Simulation summary

formula; symmetry; case; method; result
MoPd4; I4/m; +3% biaxial strain in the (001) plane; DFT-LDA; volume per atom 15 Å³/atom
SiSe2; Fdd2; on the lattice of GeSe2; HSE06 hybrid DFT; calculated E_g^dir 3.050 eV
NaKInGaF6; F-43m; [001]–[110] shear strain: +4.5%; PET-OMat-S+D3(BJ) (machine-learned potential); "strain energy per atom 1.554 meV per atom; shear stress 0.764 GPa"
MgAuIn; F-43m; -; SevenNet-l3i5 (machine-learned potential); compression modulus 60 GPa